Simulation summary

DFT (PBE) run on PdPtSi (F-43m), substitutional Ag impurity at the Pd site, 1 in every 8 substituted (remark: doubtful) finished: substitution energy = 1.51 eV
DFT (PBEsol) run on LaAuO2 (P6_3/mmc), substitutional Pb impurity at the La site, 1 in every 8 substituted finished: substitution energy = 6.90 eV
DFT-LDA run on Ge2SSe (Pmn21), N substituting for S, 1 in 8 (remark: doubtful: it relaxed to a cell whose proportions differ from the given one's by over 8%) finished: substitution energy = 1.73 eV
DFT (PBE) run on VRuF6Cl2 (Fm-3m), substitutional Fe impurity at the Ru site, 1 in every 4 substituted (remark: doubtful: the cells may be in different spin or electronic states, so their differences needn't come from the stated change) finished: substitution energy = -3.49 eV
DFT-LDA run on SiC4 (R3m), substitutional N impurity at the C site (site 8 of 8), 1 in every 32 substituted (remark: doubtful: it includes the strain energy of another functional's geometry) finished: substitution energy = -1.65 eV
DFT (PBE) run on ZrHf4N5 (C2/m), substitutional H impurity at the N site (site 3 of 3), 1 in every 15 substituted (remark: doubtful: it includes the strain energy of another functional's geometry) finished: substitution energy = 3.27 eV
DFT (PBEsol) run on SnZrSe4, substitutional Ga impurity at the Sn site in a sheet, 1 in every 6 substituted finished: substitution energy = 0.22 eV
SCAN run on MoHfCN (P3m1), substitutional P impurity at the N site, 1 in every 9 substituted (remark: doubtful: it includes the strain energy of another functional's geometry) finished: substitution energy = 2.46 eV
MACE-MPA-0 (machine-learned potential) run on Y2La4O9 (P3m1), substitutional Hf impurity at the La site (site 3 of 4), 1 in every 12 substituted finished: substitution energy = -0.04 eV
r2SCAN meta-GGA run on WHfCGe (R3m), substitutional O impurity at the C site, 1 in every 7 substituted (remark: doubtful) finished: substitution energy = -1.00 eV
DFT (PBE) run on rhombohedral FeBiO3, substitutional Mn impurity at the Fe site, 1 in every 6 substituted (remark: doubtful) finished: substitution energy = -0.93 eV
DFT (PBE) run on Ti2SrBaO6 (P4mm), substitutional Zr impurity at the Ti site (6-fold site), 1 in every 6 substituted finished: substitution energy = -0.62 eV
MACE-MPA-0 (machine-learned potential) run on cotunnite-type CaH2 (Pnma), substitutional Lu impurity at the Ca site, 1 in every 8 substituted finished: substitution energy = 0.25 eV
SevenNet-0 (machine-learned potential) run on IrBa2O4 (I4/mmm), substitutional P impurity at the O site (next to 1 Ir), 1 in every 20 substituted finished: substitution energy = 4.38 eV
DFT (PBE) run on B4N3P (Cm), substitutional C impurity at the N site (site 2 of 3), 1 in every 12 substituted finished: substitution energy = 0.96 eV
DFT (PBE) run on Ga2Ba (P4/nmm), substitutional Sn impurity at the Ga site (site 2 of 2), 1 in every 16 substituted (remark: doubtful: it includes the strain energy of another functional's geometry) finished: substitution energy = -0.13 eV